First-principles data

WCu (P4/nmm) / DFT-PBEsol / density 14.81 g/cm3 / mean nearest-neighbor separation 2.571 Å / cell parameter a 3.176 Å / c lattice constant 5.500 Å / avg. NN distance at the W site (14 neighbors) 2.822 Å